First-principles data

We ran DFT (r2SCAN) on Hf4ZrN4 (I4/m) and found that its mean atomic volume is 13.0 A^3/atom.
We ran r²SCAN+D3(BJ) on Ba2AuCuAs2 (P-6m2) (at 8 GPa) and found that its density of states N(E) averaged over approximately EF ± 0.2 eV is 0.075 states/eV per atom.
We ran hybrid DFT (HSE06) on PbTi2SnO6 (Amm2) (-1% uniaxial strain along [100]) and found that its calculated lowest direct band-gap energy E_dir is 2.622 eV, its strain energy per atom is 0.503 meV/atom and its σ_uniaxial (tensile > 0) is -1.232 GPa.
We ran hybrid DFT (HSE06) on Fe2PtB2 (P4/mbm) and found that its calculated bandgap is 0.00 eV.